First-principles data

r²SCAN gives an O atom (bonded to 3 Ga; 2.67 Å from the defect) at interstitial H (charge +1; as a hydroxyl; nearest metals Ga at 2.3 Å, In at 2.8 Å, Ga at 3.0 Å, Zn at 3.1 Å and Ga at 3.2 Å) in amorphous In-Ga-Zn oxide (In:Ga:Zn = 1:4:1) (remark: such values missed their lab check; a learned potential made the glass; includes a lasting rearrangement of the glass) a NQCC C_Q for ¹⁷O of 5.69 MHz and an EFG tensor asymmetry of 0.30. r²SCAN predicts that an O atom (bonded to 1 Ga and 2 Zn; 2.78 Å from the defect) at an O vacancy (charge +2; the missing O was bonded to 2 Ga and 1 Zn; nearest metals Zn at 2.2 Å, Ga at 2.7 Å, Ga at 3.3 Å, Ga at 3.5 Å and Zn at 3.5 Å) in amorphous Ga-Zn oxide (Ga:Zn = 2:1) (remark: such values missed their lab check; a learned potential made the glass) has a NQCC C_Q for ¹⁷O of 5.09 MHz and an EFG tensor asymmetry of 0.64. LAK on r2SCAN geometries gives an O atom (bonded to 3 Ga at 1.82 to 1.97 Å) (the lower in coupling of 2 such) in amorphous In-Ga oxide (In:Ga = 1:5) (defect-free, quenched sample 7) (remark: such values missed their lab check; a learned potential made the glass; the sign means little, as η is near 1) a NQCC C_Q for ¹⁷O of -4.91 MHz. HSE06 on r2SCAN geometries predicts that an O atom (bonded to 1 Ga and 2 Zn; 3.13 Å from the defect) at interstitial H (charge +1; as a hydroxyl; nearest metals Zn at 2.3 Å, Zn at 2.4 Å, Zn at 2.4 Å, Zn at 2.6 Å and Ga at 3.6 Å) in amorphous GaZnO_x (Ga/Zn = 1/1) (remark: such values missed their lab check; a learned potential made the glass) has a NQCC C_Q for ¹⁷O of 5.10 MHz. HSE06 on r2SCAN geometries gives an O atom (bonded to 1 Ga and 3 Zn; 3.63 Å from the defect) at an O vacancy (charge +2; the missing O was bonded to 1 Ga and 3 Zn; nearest metals Ga at 2.1 Å, Zn at 2.4 Å, Zn at 2.4 Å, Zn at 2.6 Å and Zn at 3.3 Å) in amorphous GaZnO_x (Ga/Zn = 1/2) (remark: such values missed their lab check; a learned potential made the glass; includes a lasting rearrangement of the glass) a NQCC C_Q for ¹⁷O of -2.94 MHz. r2SCAN with semicore states predicts that an O atom (bonded to 3 Ga at 1.87 to 1.91 Å) in amorphous Ga-Zn oxide (Ga:Zn = 5:1) (defect-free, quenched sample 6) (remark: such values missed their lab check; a learned potential made the glass) has a NQCC C_Q for ¹⁷O of 6.39 MHz. r²SCAN predicts that an O atom (bonded to 2 In, 1 Ga and 1 Zn; 2.62 Å from the defect) at interstitial H (charge -1; as a hydroxyl; nearest metals Zn at 2.6 Å, Zn at 2.6 Å, In at 2.6 Å, In at 2.8 Å and In at 2.8 Å) in amorphous phase of In-Ga-Zn-O with 2:1:3 cation stoichiometry (remark: such values missed their lab check; a learned potential made the glass; it may ionize in a larger cell; metals trap two of the electrons, and in HSE06 such forms are almost never as stable as charge +1; includes a lasting rearrangement of the glass) has a NQCC C_Q for ¹⁷O of -3.36 MHz and an EFG tensor asymmetry of 0.77. LAK on r2SCAN geometries predicts that an O atom (bonded to 2 In and 1 Ga; 2.94 Å from the defect) at an O vacancy (charge 0; the missing O was bonded to 1 In and 2 Ga; nearest metals In at 1.6 Å, Ga at 1.7 Å, Ga at 2.4 Å, Ga at 3.2 Å and Ga at 3.7 Å) in amorphous In-Ga oxide (In:Ga = 1:2) (remark: such values missed their lab check; a learned potential made the glass) has a NQCC C_Q for ¹⁷O of 5.33 MHz. LAK on r2SCAN geometries gives an O atom (bonded to 2 In and 1 Ga; 3.44 Å from the defect) at an O vacancy (charge +2; the missing O was bonded to 1 In, 1 Ga and 1 Zn; nearest metals Ga at 2.2 Å, In at 2.5 Å, Zn at 2.6 Å, In at 3.1 Å and Ga at 3.5 Å) in amorphous phase of In-Ga-Zn-O with 3:2:1 cation stoichiometry (remark: such values missed their lab check; a learned potential made the glass) a NQCC C_Q for ¹⁷O of 4.49 MHz.